Calculated properties

DFT (PBEsol) predicts that tetragonal scheelite BVO has a bulk modulus of 138 GPa. In experiments on BiVO4 (C2/c), the bulk modulus is 150 GPa.
DFT-LDA gives the (101) surface of BaRh2Ge2 (space group I4/mmm) (3.9 Å film) a work function of 4.46 eV.
DFT (PBEsol) predicts that monoclinic In3P2As (100) (space group No. 5) (6.3 Å slab) has a calculated smallest direct gap of 0.546 eV.
MACE-MPA-0 (machine-learned potential) gives monoclinic AgGaOS (space group No. 14) (remark: without LO-TO splitting) a top optical phonon of 674 cm⁻¹.
SevenNet-0 (machine-learned potential) gives rhombohedral Zr6AlO (11-20) (space group No. 148) (4.2 Å slab) a surface energy of 1.70 J/m².
DFT (r2SCAN) predicts that orthorhombic MgPrPtIn3 (space group No. 51) (remark: doubtful: it includes the strain energy of another functional's geometry) has an energy of formation of -0.75 eV per atom.
MS0 gives SnInS2Br (space group P21/m) a mean electron mass of 0.48 electron masses.
r2SCAN+SOC gives the (0001) surface of Mg2Sc2Ag3 (space group R-3m) (21.3 Å film) a surface energy of 0.83 J/m².
DFT (r2SCAN) predicts that monoclinic La3In2Ga2 (001) (space group No. 12) (7.8 Å slab) has a surface energy of 0.86 J/m².
DFT (r2SCAN) gives In5GaP5As (space group Cm) a lattice constant a of 15.38 Å, a lattice constant b of 4.131 Å and a lattice constant c of 9.887 Å.
DFT (r2SCAN) gives a neutral B vacancy (site 2 of 2) in VCrB2 (space group Amm2) (28-atom cell) a mean outward shift of the defect site's first shell of neighbours of -0.012 Å and a largest shift of a host atom of 0.042 Å.
mBEEF gives monoclinic ZrTi2Al5 (space group No. 12) a density of states within about 0.4 eV of the Fermi level of 0.473 states/eV per atom.
hybrid DFT (HSE06) predicts that a neutral interstitial Kr atom in triclinic La3PtSi3 (space group No. 2) (28-atom supercell, referenced to the pure elements) (remark: doubtful: it includes the strain energy of another functional's geometry) has a defect formation energy of 5.07 eV.
DFT (r2SCAN) gives a Sb-for-Ti substitution in cubic TiCr2 (space group No. 227) (1 out of 8) a substitution energy of 0.50 eV.
DFT-LDA gives tetragonal FePt2Ni (100) (space group No. 119) (7.4 Å slab) a density of states within about 0.2 eV of the Fermi level of 1.268 states/eV per atom, a spin polarisation near the Fermi level of -44.99 % and a largest spin moment on one atom of 3.048 μB.
r2SCAN+D3(BJ)-ATM gives a neutral Ta-on-Zn antisite defect (next to 6 Zn and 8 Zr) in tetragonal Zr5TaZn4 (space group No. 123) (periodic cell with 40 atoms) a density of states within about 0.4 eV of the Fermi level of 0.806 states/eV per atom.